Computed values

According to optB88-vdW//rev-vdW-DF2, adsorbed C₆H₆ on the (0001) surface of ruthenium (slab cell with a surface area of 1.02 nm²) (remark: not checked against measurements) has a mean adsorption energy per adsorbate at 1.0 per nm² (negative values mean binding) of -2.20 eV, a mean adsorption energy per adsorbate at 2.0 per nm² (negative values mean binding) of -2.01 eV and a mean adsorption energy per adsorbate at 2.9 per nm² (negative values mean binding) of -1.63 eV.